First-principles data

DFT (PBEsol) gives La2NiPtGa4Al8 (I4/mmm) an average DOS within approximately ±0.4 eV of the Fermi level of 0.220 states/eV per atom, a VRH shear modulus G of 60.55 GPa, a polycrystalline Young's modulus (Hill) of 150.9 GPa, a C11 of 164.6 GPa, a C12 of 68.85 GPa and a C13 of 63.42 GPa.

r2SCAN meta-GGA gives Pd8PtLi3 (R-3m) an average DOS within approximately ±0.4 eV of the Fermi level of 0.634 states/eV per atom, a VRH shear modulus G of 39.16 GPa, a polycrystalline Young's modulus (Hill) of 105.8 GPa, a C11 of 179.7 GPa, a C12 of 79.99 GPa and a C13 of 77.71 GPa.

mBEEF gives Al4Pt2V (R-3m) (remark: not the ground state) an average DOS within approximately ±0.4 eV of the Fermi level of 0.385 states/eV per atom and a maximum local spin moment of 2.327 μ_B.

DFT (PBEsol) gives Pd2MoTi3 (P-3m1) (at a pressure of 8 GPa) an average DOS within approximately ±0.4 eV of the Fermi level of 0.961 states/eV per atom.

HSE06 hybrid DFT predicts that G-phase Al12Mn (biaxial ε∥ = +0.75%, (001) plane) has an average DOS within approximately ±0.4 eV of the Fermi level of 0.203 states/eV per atom.

WC gives Sn3Te (I-4) an average DOS within approximately ±0.4 eV of the Fermi level of 0.535 states/eV per atom.

HSE03 predicts that BiSn2Cu6Ni3 (P3m1) has an average DOS within approximately ±0.4 eV of the Fermi level of 0.288 states/eV per atom.

N12 predicts that Ag4In3Sn3 (P2/c) (on the lattice of Ni4In3Sn3) has an average DOS within approximately ±0.4 eV of the Fermi level of 0.299 states/eV per atom.

DFT (PBEsol) gives Ta4Zr2TiHfGe4 (P4mm) (uniaxially strained by +1% along [100]) an average DOS within approximately ±0.4 eV of the Fermi level of 0.530 states/eV per atom, an E_strained − E_unstrained of 0.385 meV/atom and a σ (uniaxial, tension positive) of 0.607 GPa.

HSE06 hybrid DFT predicts that ZrNb4STe9 (Cm) has an average DOS within approximately ±0.4 eV of the Fermi level of 0.293 states/eV per atom.

optB88-vdW gives MnPd3Ag4 (Immm) (spins ferromagnetic) an average DOS within approximately ±0.4 eV of the Fermi level of 0.325 states/eV per atom, a degree of spin polarisation around EF of -19.34 % and a maximum local spin moment of 4.012 μ_B.

r2SCAN+rVV10 gives MoSn3Te8 (P3m1) (remark: doubtful: it relaxed to a cell whose proportions differ from the given one's by over 8%) an average DOS within approximately ±0.4 eV of the Fermi level of 0.574 states/eV per atom, a degree of spin polarisation around EF of -0.05 % and a maximum local spin moment of 0.267 μ_B.

optPBE-vdW gives InNi4BaO7 (F-43m) (two-up, two-down spin sequence) an average DOS within approximately ±0.4 eV of the Fermi level of 0.797 states/eV per atom, a maximum local spin moment of 1.334 μ_B and a ΔE with respect to the FM-start solution of 35.37 meV per Ni atom.

DFT (PBEsol) gives Pt2Ru5Si2Ge2 (P3m1) (at a pressure of 15 GPa) an average DOS within approximately ±0.4 eV of the Fermi level of 0.626 states/eV per atom.

rMS-RPBEl predicts that ordered FeSi0.25Ge0.75 (Cm) (ferromagnetically ordered) has an average DOS within approximately ±0.4 eV of the Fermi level of 0.567 states/eV per atom, a degree of spin polarisation around EF of -32.25 % and a maximum local spin moment of 1.713 μ_B.

r2SCAN meta-GGA predicts that GaIr (Pnma) (using the IrSi cell parameters) has an average DOS within approximately ±0.4 eV of the Fermi level of 0.546 states/eV per atom.